Calculated properties

Ba2PtSe in P4/mmm by HSE (remark: doubtful: it includes the strain energy of another functional's geometry) → formation enthalpy -1.51 eV atom⁻¹
TiTa2W in P4/mmm, no. 123 by HSE → formation enthalpy 0.02 eV atom⁻¹
ordered Ba0.25Sr0.25Ca0.5AuAg in C2/m, no. 12 by PET-OMat-S (machine-learned potential) → formation enthalpy -0.54 eV atom⁻¹
ordered Cd0.25Zn0.75Se0.25Te0.75 in Amm2, no. 38 by rev-vdW-DF2 (remark: doubtful: it includes the strain energy of another functional's geometry) → formation enthalpy -0.42 eV atom⁻¹
TaV3Pd4 in I4mm by r²SCAN → formation enthalpy -0.22 eV atom⁻¹
Cd2Al in Cmmm, no. 65 by PET-OMAD-S (machine-learned potential) → formation enthalpy 0.11 eV atom⁻¹
SrPtTe in I41md by PET-OMat-S (machine-learned potential) → formation enthalpy -1.07 eV atom⁻¹
AgTaCu2 in P-6m2, no. 187 by HSE → formation enthalpy 0.21 eV atom⁻¹